DFT results

In6Mg6Ba in Immm
functional: r2SCAN
nearest-neighbour In–In distance: 2.94 angstrom
NN Mg–In separation: 3.01 angstrom
nearest-neighbour Mg–Mg distance: 3.05 angstrom
NN Ba–In separation: 3.51 angstrom

Y3S2 in R-3c
functional: r2SCAN
NN Y–S separation: 2.71 angstrom

Au4Pd2La in I4/mmm
functional: r2SCAN
σ_abs/V for a small spherical nanoparticle in water at λ = 400–700 nm: 19 μm²/μm³
σ_abs/V for a small spherical nanoparticle in water at λ = 700–1350 nm: 4.5 μm²/μm³

glaserite-type V2LuK3O8
functional: GW (G0W0@r²SCAN)
calculated band gap: 6.00 eV

AuIrMg2 in I4/mmm
functional: r2SCAN
mean Mg Bader volume: 5.2 Å^3
mean Ir Bader volume: 27.5 Å^3
mean Au Bader volume: 25.4 Å^3

MnTeF2 in R-3m
functional: r²SCAN+U+rVV10
modulus of the Mn atomic spin moment with SO coupling: 4.26 Bohr magnetons
total spin mag. moment incl. SO coupling: 4.91 μB per formula unit

Tl4SeIF in P2_1/m
functional: r²SCAN+rVV10
electric field gradient V_zz at F: -1.78 ×10²¹ V/m²
EFG asymmetry (F): 0.75

Sc2W2C3 in C2/m
functional: r2SCAN
Im ε_inter at ħω = 3 eV: 11
Im ε_inter at ħω = 5 eV: 8.7

Bi2CeO4Cl in P4/mmm
functional: r²SCAN+U
average volume per atom: 17.5 Å3/atom

Ba2Sb3 in P21/c
functional: r²SCAN+rVV10 shifted to the HSE06 gap
n(0): 3.92
high-frequency dielectric constant: 15.3
refractive index n (λ = 589 nm): 3.61
birefringence in the long-wavelength limit: 0.404
birefringence at a wavelength of 589 nm: 0.554
threshold energy for direct absorption of 1 per micrometer: 0.93 eV

SnZn3Sc2 in Fmmm
functional: r2SCAN
electric field gradient V_zz at Sn: 5.10 ×10²¹ V/m²
EFG asymmetry (Sn): 0.00

Fe2IrSi in F-43m
functional: r²SCAN + SOC
Si orbital moment for magnetization along the a axis: -0.003 Bohr magnetons